According to RPBE ΔSCF on r2SCAN+rVV10 geometries, a surface Ir atom (bonded to 9 Ir, and to Mo of the adsorbate; 0.1 Å above the adsorbate-free surface's top heavy atom) beside the adsorbed product of the step MoCl5 → MoCl4* + Cl* on Ir(111) (clean surface) (θ = 0.98 nm⁻²) (remark: its lab check passed, but had no case like this; the product may have lower forms) has an Ir 4f7/2 core-level binding energy relative to E_F (calibrated against one experimental peak) of 60.85 eV and an Ir 4f7/2 core-level shift with respect to the substrate line of 0.04 eV.